Relaxed structures from a DFT study of interstitial H at the threading screw (c-type) dislocation in ZnO (P63mc)

They can include metastable forms and reference structures, such as a clean host or a free molecule. Learned potentials proposed many of the starting structures, and made any amorphous part.

The defect in the perfect supercell (HO336Zn336), relaxed in r2SCAN:
673
Lattice="17.7938 -19.6126 0 21.0291 19.6126 0 0 0 10.4225" pbc="T T T"
Zn 17.764 -17.892 0.037
Zn 16.033 -14.896 0.037
Zn 22.783 -14.947 0.012
Zn 17.788 -12.127 0.025
Zn 24.288 -12.128 0.008
Zn 21.094 -12.022 0.012
Zn 19.402 -9.31 0.006
Zn 22.674 -9.297 0.002
Zn 6.492 1.845 0.007
Zn 3.245 1.856 0.025
Zn 8.139 4.672 0.003
Zn 20.023 -14.591 0.301
O 17.798 -17.739 1.986
O 16.183 -14.943 1.986
O 22.641 -14.944 1.987
O 11.322 -12.141 1.964
O 14.56 -12.142 1.971
O 17.798 -12.14 1.997
O 21.026 -12.146 1.986
O 24.264 -12.142 1.984
O 9.705 -9.339 1.962
O 12.941 -9.34 1.967
O 16.175 -9.339 1.975
O 19.414 -9.341 1.983
O 22.65 -9.338 1.979
O 25.884 -9.339 1.97
O 8.088 -6.538 1.962
O 11.323 -6.538 1.964
O 14.558 -6.537 1.966
O 17.794 -6.537 1.97
O 21.03 -6.536 1.968
O 24.267 -6.535 1.967
O 27.501 -6.537 1.963
O 30.735 -6.539 1.961
O 6.47 -3.737 1.966
O 9.706 -3.737 1.965
O 12.941 -3.736 1.963
O 16.176 -3.735 1.964
O 19.411 -3.735 1.964
O 22.647 -3.734 1.962
O 25.883 -3.734 1.961
O 29.117 -3.736 1.96
O 32.352 -3.738 1.96
O 1.617 -0.932 1.971
O 4.853 -0.936 1.975
O 8.088 -0.935 1.97
O 11.324 -0.935 1.965
O 14.559 -0.934 1.962
O 17.794 -0.933 1.961
O 21.029 -0.933 1.96
O 24.264 -0.932 1.959
O 27.499 -0.933 1.959
O 30.733 -0.934 1.96
O 33.969 -0.936 1.962
O 37.205 -0.935 1.966
O 3.239 1.87 1.997
O 6.471 1.87 1.984
O 9.707 1.868 1.969
O 12.942 1.868 1.964
O 16.177 1.868 1.961
O 19.411 1.869 1.959
O 22.646 1.869 1.958
O 25.88 1.869 1.958
O 29.115 1.869 1.959
O 32.349 1.868 1.962
O 35.586 1.867 1.965
O 8.091 4.671 1.979
O 11.327 4.67 1.968
O 14.561 4.67 1.962
O 17.795 4.67 1.959
O 21.029 4.671 1.958
O 24.262 4.671 1.958
O 27.496 4.671 1.959
O 30.731 4.671 1.962
O 33.968 4.67 1.966
O 9.707 7.472 1.97
O 12.943 7.471 1.964
O 16.177 7.471 1.96
O 19.412 7.472 1.958
O 22.646 7.472 1.958
O 25.881 7.473 1.958
O 29.115 7.473 1.96
O 11.325 10.273 1.964
O 14.56 10.272 1.961
O 17.794 10.272 1.959
O 21.029 10.273 1.959
O 24.264 10.274 1.959
O 27.498 10.274 1.96
O 16.176 13.072 1.96
O 19.412 13.074 1.96
O 22.646 13.075 1.961
O 25.881 13.075 1.962
O 17.793 15.873 1.962
O 21.029 15.876 1.964
O 24.264 15.877 1.966
O 19.455 -14.918 2.076
Zn 14.54 -15.886 2.603
Zn 17.796 -15.876 2.616
Zn 12.933 -13.072 2.596
Zn 16.169 -13.061 2.617
Zn 22.657 -13.069 2.627
Zn 11.319 -10.271 2.592
Zn 14.553 -10.268 2.601
Zn 17.788 -10.255 2.614
Zn 21.036 -10.256 2.619
Zn 24.272 -10.267 2.607
Zn 27.505 -10.271 2.596
Zn 9.704 -7.471 2.59
Zn 12.939 -7.469 2.593
Zn 16.174 -7.464 2.598
Zn 19.412 -7.461 2.601
Zn 22.65 -7.46 2.599
Zn 25.886 -7.468 2.594
Zn 29.119 -7.471 2.59
Zn 4.854 -4.674 2.592
Zn 8.089 -4.672 2.592
Zn 11.324 -4.67 2.591
Zn 14.558 -4.667 2.592
Zn 17.794 -4.664 2.593
Zn 21.03 -4.663 2.592
Zn 24.266 -4.663 2.591
Zn 27.5 -4.668 2.589
Zn 30.733 -4.672 2.588
Zn 3.237 -1.876 2.601
Zn 6.475 -1.875 2.598
Zn 9.71 -1.871 2.594
Zn 12.943 -1.868 2.591
Zn 16.177 -1.866 2.59
Zn 19.412 -1.865 2.589
Zn 22.646 -1.864 2.588
Zn 25.881 -1.865 2.587
Zn 29.114 -1.868 2.587
Zn 32.346 -1.872 2.588
Zn 35.581 -1.876 2.591
Zn 1.626 0.92 2.617
Zn 4.866 0.919 2.615
Zn 8.098 0.929 2.601
Zn 11.329 0.932 2.593
Zn 14.562 0.934 2.59
Zn 17.795 0.935 2.588
Zn 21.029 0.936 2.587
Zn 24.262 0.936 2.586
Zn 27.495 0.935 2.586
Zn 30.727 0.932 2.587
Zn 33.958 0.928 2.591
Zn 37.189 0.923 2.603
Zn 6.489 3.732 2.619
Zn 9.718 3.733 2.599
Zn 12.948 3.735 2.592
Zn 16.18 3.736 2.588
Zn 19.413 3.736 2.586
Zn 22.645 3.737 2.586
Zn 25.878 3.737 2.586
Zn 29.11 3.736 2.587
Zn 32.341 3.734 2.591
Zn 8.098 6.541 2.607
Zn 11.33 6.538 2.595
Zn 14.562 6.538 2.589
Zn 17.796 6.538 2.587
Zn 21.029 6.538 2.586
Zn 24.263 6.538 2.586
Zn 27.496 6.539 2.587
Zn 30.729 6.539 2.59
Zn 12.944 9.339 2.591
Zn 16.178 9.338 2.588
Zn 19.412 9.338 2.586
Zn 22.646 9.339 2.586
Zn 25.88 9.339 2.587
Zn 29.114 9.34 2.588
Zn 14.558 12.139 2.588
Zn 17.794 12.138 2.587
Zn 21.029 12.138 2.588
Zn 24.264 12.139 2.588
Zn 27.499 12.14 2.589
Zn 16.173 14.938 2.588
Zn 19.41 14.938 2.589
Zn 22.646 14.938 2.592
Zn 21.028 17.737 2.596
Zn 21.082 -15.92 2.704
Zn 19.402 -13.008 2.703
O 14.547 -15.882 4.575
O 17.796 -15.876 4.6
O 12.94 -13.074 4.574
O 16.177 -13.064 4.59
O 22.647 -13.075 4.602
O 11.323 -10.273 4.57
O 14.559 -10.271 4.579
O 17.794 -10.273 4.591
O 21.031 -10.273 4.594
O 24.266 -10.274 4.583
O 27.5 -10.274 4.574
O 9.706 -7.471 4.568
O 12.942 -7.47 4.571
O 16.177 -7.47 4.576
O 19.412 -7.469 4.578
O 22.647 -7.467 4.576
O 25.882 -7.471 4.572
O 29.116 -7.472 4.568
O 4.854 -4.67 4.57
O 8.089 -4.67 4.569
O 11.325 -4.67 4.569
O 14.56 -4.669 4.57
O 17.794 -4.668 4.571
O 21.029 -4.667 4.57
O 24.264 -4.667 4.568
O 27.498 -4.67 4.567
O 30.732 -4.672 4.565
O 3.237 -1.869 4.578
O 6.472 -1.869 4.576
O 9.708 -1.869 4.571
O 12.943 -1.868 4.569
O 16.177 -1.867 4.567
O 19.411 -1.866 4.567
O 22.645 -1.866 4.566
O 25.88 -1.866 4.565
O 29.113 -1.869 4.564
O 32.347 -1.871 4.565
O 35.582 -1.873 4.568
O 1.627 0.929 4.59
O 4.854 0.933 4.591
O 8.091 0.933 4.578
O 11.326 0.933 4.571
O 14.56 0.934 4.567
O 17.794 0.935 4.565
O 21.028 0.935 4.564
O 24.262 0.935 4.564
O 27.496 0.934 4.564
O 30.729 0.932 4.565
O 33.963 0.93 4.569
O 37.195 0.927 4.575
O 6.472 3.737 4.594
O 9.711 3.734 4.576
O 12.945 3.735 4.569
O 16.178 3.736 4.566
O 19.412 3.736 4.564
O 22.645 3.737 4.563
O 25.879 3.736 4.563
O 29.112 3.735 4.565
O 32.345 3.734 4.568
O 8.089 6.538 4.584
O 11.324 6.537 4.572
O 14.56 6.537 4.567
O 17.795 6.538 4.565
O 21.029 6.538 4.564
O 24.264 6.539 4.564
O 27.498 6.539 4.564
O 30.733 6.538 4.567
O 12.941 9.338 4.568
O 16.177 9.339 4.565
O 19.412 9.339 4.564
O 22.647 9.34 4.564
O 25.882 9.34 4.565
O 29.117 9.34 4.566
O 14.557 12.139 4.566
O 17.794 12.14 4.565
O 21.029 12.141 4.566
O 24.265 12.141 4.566
O 27.5 12.141 4.567
O 16.172 14.939 4.565
O 19.411 14.942 4.567
O 22.647 14.943 4.569
O 21.029 17.744 4.574
O 21.039 -15.881 4.655
O 19.413 -13.065 4.655
Zn 17.788 -17.772 5.183
Zn 16.151 -14.934 5.182
Zn 19.415 -14.941 5.238
Zn 22.671 -14.934 5.249
Zn 11.316 -12.139 5.198
Zn 14.545 -12.133 5.211
Zn 17.778 -12.123 5.246
Zn 21.049 -12.125 5.249
Zn 24.276 -12.135 5.218
Zn 9.703 -9.338 5.196
Zn 12.935 -9.335 5.2
Zn 16.171 -9.33 5.21
Zn 19.41 -9.329 5.212
Zn 22.656 -9.327 5.207
Zn 25.888 -9.335 5.204
Zn 8.088 -6.539 5.196
Zn 11.322 -6.536 5.197
Zn 14.557 -6.533 5.2
Zn 17.793 -6.531 5.202
Zn 21.03 -6.529 5.202
Zn 24.268 -6.53 5.199
Zn 27.501 -6.535 5.196
Zn 30.735 -6.539 5.194
Zn 6.473 -3.741 5.199
Zn 9.707 -3.738 5.197
Zn 12.942 -3.735 5.197
Zn 16.176 -3.732 5.197
Zn 19.411 -3.731 5.196
Zn 22.647 -3.731 5.195
Zn 25.882 -3.732 5.194
Zn 29.115 -3.736 5.193
Zn 32.349 -3.74 5.193
Zn 37.198 -0.95 5.199
Zn 1.618 -0.95 5.21
Zn 4.858 -0.944 5.21
Zn 8.093 -0.939 5.202
Zn 11.327 -0.936 5.198
Zn 14.56 -0.933 5.195
Zn 17.794 -0.932 5.194
Zn 21.029 -0.931 5.193
Zn 24.263 -0.931 5.192
Zn 27.497 -0.933 5.192
Zn 30.729 -0.936 5.192
Zn 33.962 -0.941 5.194
Zn 3.243 1.844 5.247
Zn 6.479 1.861 5.212
Zn 9.713 1.865 5.203
Zn 12.946 1.867 5.197
Zn 16.178 1.869 5.194
Zn 19.412 1.87 5.192
Zn 22.645 1.87 5.191
Zn 25.878 1.869 5.191
Zn 29.11 1.868 5.192
Zn 32.342 1.865 5.194
Zn 35.573 1.859 5.202
Zn 8.104 4.671 5.208
Zn 11.333 4.67 5.199
Zn 14.564 4.67 5.195
Zn 17.796 4.671 5.192
Zn 21.029 4.671 5.191
Zn 24.261 4.671 5.191
Zn 27.493 4.671 5.191
Zn 30.724 4.671 5.193
Zn 33.952 4.671 5.199
Zn 9.714 7.474 5.204
Zn 12.946 7.472 5.197
Zn 16.179 7.471 5.193
Zn 19.412 7.471 5.192
Zn 22.646 7.472 5.191
Zn 25.879 7.472 5.192
Zn 29.113 7.473 5.194
Zn 11.327 10.274 5.197
Zn 14.56 10.272 5.194
Zn 17.794 10.272 5.192
Zn 21.029 10.272 5.192
Zn 24.264 10.272 5.192
Zn 27.498 10.273 5.193
Zn 16.175 13.07 5.193
Zn 19.411 13.071 5.193
Zn 22.646 13.071 5.194
Zn 25.882 13.072 5.195
Zn 17.789 15.868 5.193
Zn 21.028 15.869 5.197
Zn 24.266 15.869 5.199
O 17.783 -17.786 7.168
O 19.391 -14.955 7.237
O 16.135 -14.932 7.168
O 22.653 -14.941 7.226
O 11.318 -12.139 7.176
O 14.553 -12.138 7.189
O 17.794 -12.145 7.224
O 21.034 -12.138 7.226
O 24.268 -12.14 7.198
O 9.704 -9.338 7.174
O 12.939 -9.338 7.178
O 16.178 -9.34 7.188
O 19.408 -9.335 7.19
O 22.654 -9.332 7.185
O 25.885 -9.338 7.182
O 8.087 -6.538 7.173
O 11.322 -6.538 7.175
O 14.558 -6.537 7.178
O 17.792 -6.535 7.18
O 21.029 -6.535 7.18
O 24.269 -6.532 7.176
O 27.501 -6.537 7.174
O 30.735 -6.539 7.172
O 6.47 -3.737 7.177
O 9.706 -3.737 7.175
O 12.941 -3.736 7.175
O 16.175 -3.735 7.174
O 19.411 -3.734 7.174
O 22.647 -3.733 7.173
O 25.883 -3.733 7.172
O 29.116 -3.736 7.171
O 32.35 -3.74 7.171
O 37.198 -0.952 7.177
O 1.618 -0.94 7.189
O 4.853 -0.933 7.188
O 8.09 -0.937 7.18
O 11.325 -0.935 7.176
O 14.559 -0.934 7.173
O 17.794 -0.933 7.172
O 21.028 -0.932 7.171
O 24.263 -0.932 7.17
O 27.498 -0.933 7.17
O 30.731 -0.935 7.17
O 33.965 -0.939 7.172
O 3.233 1.87 7.224
O 6.472 1.862 7.19
O 9.708 1.866 7.181
O 12.943 1.868 7.174
O 16.177 1.868 7.172
O 19.411 1.869 7.17
O 22.645 1.869 7.169
O 25.879 1.869 7.169
O 29.112 1.869 7.17
O 32.345 1.866 7.172
O 35.579 1.863 7.18
O 8.099 4.672 7.186
O 11.33 4.671 7.177
O 14.562 4.67 7.172
O 17.795 4.67 7.17
O 21.028 4.671 7.169
O 24.261 4.671 7.169
O 27.493 4.672 7.169
O 30.724 4.672 7.171
O 33.95 4.673 7.177
O 9.71 7.472 7.182
O 12.944 7.471 7.175
O 16.178 7.471 7.171
O 19.412 7.472 7.17
O 22.646 7.472 7.169
O 25.88 7.473 7.17
O 29.113 7.473 7.172
O 11.325 10.273 7.175
O 14.56 10.271 7.172
O 17.794 10.272 7.17
O 21.029 10.272 7.17
O 24.264 10.273 7.17
O 27.498 10.274 7.171
O 16.175 13.07 7.17
O 19.411 13.072 7.171
O 22.647 13.073 7.172
O 25.882 13.074 7.173
O 17.791 15.866 7.171
O 21.029 15.871 7.176
O 24.265 15.874 7.177
Zn 17.737 -15.91 7.643
Zn 14.521 -15.884 7.8
Zn 21.034 -15.876 7.826
Zn 12.928 -13.072 7.807
Zn 16.161 -13.068 7.818
Zn 19.415 -13.072 7.826
Zn 22.662 -13.067 7.837
Zn 11.318 -10.27 7.803
Zn 14.553 -10.264 7.809
Zn 17.792 -10.261 7.826
Zn 24.272 -10.264 7.814
Zn 27.506 -10.27 7.807
Zn 21.034 -10.247 7.808
Zn 9.704 -7.471 7.801
Zn 12.938 -7.467 7.804
Zn 16.175 -7.465 7.808
Zn 19.411 -7.459 7.81
Zn 22.652 -7.457 7.806
Zn 25.885 -7.466 7.805
Zn 29.119 -7.471 7.801
Zn 4.855 -4.675 7.803
Zn 8.09 -4.672 7.803
Zn 11.324 -4.67 7.802
Zn 14.559 -4.667 7.803
Zn 17.793 -4.663 7.803
Zn 21.029 -4.662 7.803
Zn 24.266 -4.662 7.801
Zn 27.499 -4.668 7.8
Zn 30.732 -4.672 7.798
Zn 3.24 -1.878 7.809
Zn 6.476 -1.873 7.808
Zn 9.711 -1.872 7.804
Zn 12.944 -1.868 7.802
Zn 16.177 -1.865 7.801
Zn 19.412 -1.864 7.8
Zn 22.646 -1.864 7.799
Zn 25.88 -1.865 7.798
Zn 29.112 -1.869 7.798
Zn 32.343 -1.874 7.798
Zn 35.574 -1.884 7.799
Zn 1.616 0.917 7.818
Zn 4.863 0.925 7.827
Zn 8.099 0.927 7.81
Zn 11.33 0.931 7.804
Zn 14.562 0.934 7.801
Zn 17.795 0.935 7.799
Zn 21.029 0.936 7.798
Zn 24.261 0.936 7.797
Zn 27.494 0.934 7.797
Zn 30.724 0.93 7.798
Zn 33.952 0.924 7.8
Zn 37.18 0.906 7.8
Zn 6.496 3.726 7.808
Zn 9.721 3.733 7.807
Zn 12.95 3.735 7.802
Zn 16.18 3.736 7.799
Zn 19.413 3.736 7.797
Zn 22.645 3.737 7.797
Zn 25.876 3.736 7.797
Zn 29.106 3.735 7.798
Zn 32.331 3.732 7.799
Zn 8.1 6.539 7.814
Zn 11.331 6.537 7.805
Zn 14.563 6.537 7.8
Zn 17.796 6.537 7.798
Zn 21.029 6.538 7.797
Zn 24.262 6.538 7.797
Zn 27.495 6.539 7.798
Zn 30.727 6.539 7.8
Zn 12.944 9.339 7.801
Zn 16.178 9.338 7.798
Zn 19.412 9.338 7.798
Zn 22.646 9.338 7.797
Zn 25.88 9.339 7.798
Zn 29.114 9.34 7.8
Zn 14.557 12.138 7.799
Zn 17.793 12.137 7.798
Zn 21.029 12.137 7.799
Zn 24.264 12.138 7.8
Zn 27.499 12.14 7.8
Zn 16.17 14.934 7.798
Zn 19.409 14.935 7.8
Zn 22.647 14.936 7.802
Zn 21.025 17.732 7.806
O 17.584 -15.998 9.702
O 14.516 -15.891 9.781
O 21.086 -15.867 9.823
O 12.942 -13.076 9.787
O 16.184 -13.073 9.802
O 22.646 -13.076 9.825
O 19.448 -13.032 9.823
O 11.325 -10.273 9.782
O 14.561 -10.268 9.788
O 17.799 -10.274 9.806
O 24.265 -10.27 9.794
O 27.5 -10.273 9.785
O 21.039 -10.211 9.789
O 9.707 -7.472 9.78
O 12.942 -7.47 9.782
O 16.178 -7.47 9.787
O 19.409 -7.457 9.788
O 25.882 -7.469 9.783
O 29.116 -7.473 9.779
O 22.653 -7.448 9.784
O 4.855 -4.67 9.781
O 8.09 -4.67 9.781
O 11.326 -4.671 9.78
O 14.56 -4.669 9.781
O 17.793 -4.663 9.781
O 21.029 -4.661 9.781
O 24.266 -4.66 9.779
O 27.497 -4.67 9.778
O 30.73 -4.673 9.776
O 3.241 -1.869 9.788
O 6.473 -1.869 9.787
O 9.711 -1.872 9.782
O 12.944 -1.869 9.78
O 16.177 -1.866 9.778
O 19.411 -1.864 9.778
O 22.645 -1.864 9.777
O 25.88 -1.864 9.776
O 29.111 -1.87 9.776
O 32.342 -1.874 9.776
O 35.571 -1.884 9.777
O 1.624 0.94 9.802
O 4.855 0.938 9.806
O 8.1 0.924 9.789
O 11.331 0.93 9.782
O 14.562 0.933 9.778
O 17.795 0.935 9.777
O 21.028 0.936 9.776
O 24.261 0.936 9.775
O 27.494 0.934 9.775
O 30.723 0.93 9.776
O 33.951 0.923 9.778
O 37.172 0.905 9.781
O 6.53 3.713 9.789
O 9.73 3.729 9.785
O 12.952 3.734 9.78
O 16.181 3.736 9.777
O 19.413 3.737 9.775
O 22.645 3.737 9.774
O 25.877 3.737 9.775
O 29.107 3.735 9.776
O 32.33 3.729 9.777
O 8.092 6.536 9.794
O 11.327 6.537 9.784
O 14.561 6.538 9.778
O 17.795 6.538 9.776
O 21.029 6.539 9.775
O 24.263 6.539 9.775
O 27.498 6.539 9.776
O 30.733 6.538 9.779
O 12.941 9.338 9.779
O 16.177 9.339 9.777
O 19.412 9.34 9.776
O 22.647 9.34 9.776
O 25.882 9.34 9.776
O 29.117 9.34 9.778
O 14.556 12.138 9.777
O 17.794 12.14 9.776
O 21.03 12.141 9.777
O 24.265 12.142 9.778
O 27.5 12.141 9.778
O 16.169 14.935 9.776
O 19.411 14.942 9.779
O 22.648 14.944 9.781
O 21.029 17.747 9.786
H 18.396 -15.527 9.92
Zn 11.315 -12.138 10.409
Zn 14.544 -12.124 10.417
Zn 9.703 -9.338 10.407
Zn 12.936 -9.333 10.412
Zn 16.173 -9.329 10.42
Zn 25.891 -9.332 10.415
Zn 8.088 -6.539 10.407
Zn 11.322 -6.537 10.408
Zn 14.557 -6.533 10.411
Zn 17.789 -6.524 10.414
Zn 21.03 -6.523 10.413
Zn 24.275 -6.52 10.412
Zn 27.503 -6.535 10.408
Zn 30.735 -6.54 10.405
Zn 6.473 -3.741 10.41
Zn 9.709 -3.74 10.409
Zn 12.942 -3.736 10.408
Zn 16.175 -3.73 10.408
Zn 19.411 -3.728 10.408
Zn 22.647 -3.728 10.407
Zn 25.885 -3.729 10.406
Zn 29.115 -3.737 10.404
Zn 32.347 -3.743 10.404
Zn 1.625 -0.955 10.417
Zn 37.183 -0.974 10.412
Zn 4.86 -0.942 10.42
Zn 8.097 -0.945 10.415
Zn 11.329 -0.938 10.409
Zn 14.561 -0.933 10.407
Zn 17.794 -0.93 10.405
Zn 21.029 -0.93 10.405
Zn 24.263 -0.93 10.404
Zn 27.496 -0.932 10.404
Zn 30.726 -0.938 10.404
Zn 33.955 -0.946 10.407
Zn 9.719 1.861 10.413
Zn 12.948 1.867 10.408
Zn 16.18 1.869 10.405
Zn 19.412 1.87 10.404
Zn 22.645 1.871 10.403
Zn 25.877 1.87 10.403
Zn 29.108 1.868 10.404
Zn 32.334 1.862 10.407
Zn 35.557 1.85 10.412
Zn 11.345 4.67 10.413
Zn 14.568 4.671 10.407
Zn 17.797 4.671 10.404
Zn 21.029 4.671 10.403
Zn 24.26 4.672 10.403
Zn 27.49 4.672 10.404
Zn 30.715 4.672 10.407
Zn 33.924 4.671 10.412
Zn 9.718 7.475 10.415
Zn 12.947 7.472 10.408
Zn 16.18 7.472 10.405
Zn 19.413 7.472 10.403
Zn 22.646 7.472 10.403
Zn 25.879 7.473 10.403
Zn 29.112 7.473 10.405
Zn 11.328 10.274 10.409
Zn 14.56 10.271 10.405
Zn 17.795 10.271 10.404
Zn 21.029 10.272 10.403
Zn 24.264 10.273 10.404
Zn 27.498 10.273 10.405
Zn 16.174 13.067 10.405
Zn 19.411 13.07 10.405
Zn 22.647 13.072 10.406
Zn 25.883 13.072 10.407
Zn 17.785 15.859 10.407
Zn 21.028 15.868 10.409
Zn 24.267 15.868 10.411
